Simulation summary

r2SCAN+rVV10 predicts that TaNbCCl2 [P3m1] has a density of 7.00 g/cm³, a cohesive energy of 6.29 eV/atom and a states at Fermi level of 0.324 per eV per atom.
r²SCAN predicts that Ni2ZnSi [Fm-3m] has a density of 7.87 g/cm³, an energy above competing phases of 59 meV/atom, a cohesive energy of 4.23 eV/atom and a states at Fermi level of 0.40 per eV per atom.
r2SCAN+rVV10 predicts that Ca$_{6}$BiAsN$_{2}$ [P4/mmm] has a density of 4.16 g/cm³, an energy above competing phases of 8 meV/atom and a cohesive energy of 4.13 eV/atom.
r2SCAN+rVV10 gives strontium silver bismuth selenide (Sr$_{2}$AgBiSe$_{4}$) [Cmmm] a density of 6.06 g/cm³, an energy above competing phases of 45 meV/atom and a cohesive energy of 3.87 eV/atom.
r²SCAN gives K$_{2}$Th$_{2}$P$_{3}$F [R-3m] a density of 5.11 g/cm³, an energy above competing phases of 11 meV/atom and a cohesive energy of 4.81 eV/atom.
r²SCAN predicts that ZnPdPt2O6 [Cmmm] has a density of 9.80 g/cm³, an energy above competing phases of -38 meV/atom and a cohesive energy of 4.26 eV/atom.
r²SCAN gives cobalt nickel beryllium boride (Co$_{2}$NiBe$_{2}$B) [Cmcm] a density of 7.02 g/cm³, a cohesive energy of 4.94 eV/atom and a states at Fermi level of 0.25 per eV per atom.
r2SCAN+rVV10 predicts that thallium tin arsenide (TlSnAs) [R3m] has a density of 7.72 g/cm³, a cohesive energy of 3.01 eV/atom and a states at Fermi level of 0.249 per eV per atom.
r2SCAN+rVV10 predicts that mercury zinc telluride (HgZn$_{3}$Te$_{4}$) [I-42m] has a density of 6.36 g/cm³, an energy above competing phases of 5 meV/atom and a cohesive energy of 2.41 eV/atom.
Experiment gives Zr2TlC (P63/mmc) a density of 9.17 g/cm³ (M2AX (211 MAX phase), theoretical density from lattice parameters). r²SCAN gives zirconium thallium carbide MAX phase a density of 8.93 g/cm³, a cohesive energy of 6.02 eV/atom and a states at Fermi level of 0.28 per eV per atom.
r2SCAN+rVV10 gives SnAs$_{2}$Te$_{3}$I$_{2}$ [R-3m] a density of 5.81 g/cm³, an energy above competing phases of 41 meV/atom and a cohesive energy of 2.66 eV/atom.
GGA-PBEsol gives cesium osmium oxide (Cs$_{2}$OsO$_{5}$) [Pnma] a density of 6.22 g/cm³.